Within PBEsol, boron substituting for carbon in cubic vanadium aluminum carbide V3Al2C (space group P4132) (12.5% B) is found to have a density of states within about 0.4 eV of the Fermi level of 0.533 states/eV per atom.